{"compound": "gaseous YH(OiPr)2", "system": "name: hydridodiisopropoxoyttrium", "method": "ωB97M-V//ωB97X-D3(BJ)", "weight of Y-centered 5s orbitals in the relaxed anion's excess-electron orbital [%]": 37, "weight of Y-centered 4d orbitals in the relaxed anion's excess-electron orbital [%]": 20, "weight of H-centered 1s orbitals in the relaxed anion's excess-electron orbital [%]": 4, "excess-electron orbital weight outside the occupied free-atom shells (relaxed anion) [%]": 36, "rms radius of the added electron's orbital at the anion equilibrium geometry [Å]": 2.7}